DFT results

compound  space group  system  method  remark  result
Ni₅Ru₃Ge₂Si₂  P3m1  under biaxial strain of -0.8% in the (0001) plane  DFT (r2SCAN)  -  density of states within about 0.4 eV of the Fermi energy 0.590 states/eV per atom
NbTiCrN₃  P3̄m1  P3̄m1 ordering, 0% unlike pairs  MS2  -  density of states within about 0.4 eV of the Fermi energy 0.388 states/eV per atom; degree of spin polarisation around E_F -8.49 %; largest on-site spin moment 2.392 μ_B
WTe₃O₁₂  Pmm2  -  r2SCAN+rVV10  doubtful  density of states within about 0.4 eV of the Fermi energy 0.114 states/eV per atom
Co₇Pt₂Fe₂Mn  Pmm2  -  DFT-PBE  -  density of states within about 0.4 eV of the Fermi energy 1.112 states/eV per atom; degree of spin polarisation around E_F -47.32 %; largest on-site spin moment 3.306 μ_B
VMgPCl  P4/mmm  using the MgVPBr cell parameters  DFT-PBEsol  doubtful  density of states within about 0.4 eV of the Fermi energy 0.754 states/eV per atom
Si₃CGe₂  Cm  +2% biaxial strain in (010), no Poisson relaxation  DFT (r2SCAN)  -  density of states within about 0.4 eV of the Fermi energy 0.113 states/eV per atom
NiCo₄Si₁₀  C2/m  -  DFT (r2SCAN)  -  density of states within about 0.4 eV of the Fermi energy 0.261 states/eV per atom
Ni₂Co₃Si₁₀  Immm  -  DFT-PBE  -  density of states within about 0.4 eV of the Fermi energy 0.219 states/eV per atom
Ni₅CoIr₂Si₈  Pm  -  DFT (r2SCAN)  -  density of states within about 0.4 eV of the Fermi energy 0.289 states/eV per atom
Co₃W  Pmmm  non-spin-polarized  DFT-PBE  -  density of states within about 0.4 eV of the Fermi energy 1.389 states/eV per atom
Mn₄LiO₈  R3̄m  -  MS2  doubtful  density of states within about 0.4 eV of the Fermi energy 0.227 states/eV per atom; degree of spin polarisation around E_F -100 %
Ni₅Ge₃  C2/c  +2% strain along [001], no Poisson relaxation  DFT-PBEsol  -  density of states within about 0.4 eV of the Fermi energy 0.536 states/eV per atom; E_strain 3.637 meV/atom; longitudinal stress in uniaxial tension (+) or compression (−) 4.837 GPa
InCuO  Cmme  -  DFT-PBEsol  -  density of states within about 0.4 eV of the Fermi energy 0.165 states/eV per atom
LaRh3  R-3m  at 12 GPa  WC  -  density of states within about 0.4 eV of the Fermi energy 0.899 states/eV per atom
W₃TaS₆Te₂  P3m1  -  PBE+D3(BJ)  doubtful  density of states within about 0.4 eV of the Fermi energy 0.238 states/eV per atom
FeSe  Cmme  +3% strain along [010], no Poisson relaxation  DFT (LDA)  -  density of states within about 0.4 eV of the Fermi energy 0.640 states/eV per atom; largest on-site spin moment 2.024 μ_B
Sn2Si4CGe5  Cm  -  DFT-PBE  -  density of states within about 0.4 eV of the Fermi energy 0.135 states/eV per atom
Si7C6Ge  R3m  at 4 GPa  GFN1-xTB (tight binding)  -  density of states within about 0.4 eV of the Fermi energy 0.195 states/eV per atom
Bi₂S  P3̄m1  -  vdW-DF-cx  -  density of states within about 0.4 eV of the Fermi energy 0.398 states/eV per atom
Ru  Fm-3m  -  AM05  -  density of states within about 0.4 eV of the Fermi energy 1.111 states/eV per atom
W₄K₃O₁₂  Im3̄m  at 8 GPa  DFT-PBEsol  -  density of states within about 0.4 eV of the Fermi energy 0.166 states/eV per atom
Ni₁₁Ge₂Te₄  P4mm  under biaxial strain of +1% in the (001) plane  rVV10  -  density of states within about 0.4 eV of the Fermi energy 0.746 states/eV per atom; E_strain 0.854 meV/atom; average in-plane stress (σ_xx + σ_yy)/2 (tensile > 0) 0.629 GPa
CdMn5Se6  C2/m  -  WC  not the ground state  density of states within about 0.4 eV of the Fermi energy 0.533 states/eV per atom; degree of spin polarisation around E_F 2.93 %; largest on-site spin moment 4.171 μ_B
Cu₂SiO₄  I4₁/amd  under biaxial strain of +0.8% in the (001) plane  DFT (LDA)  -  density of states within about 0.4 eV of the Fermi energy 0.593 states/eV per atom; largest on-site spin moment 0.000 μ_B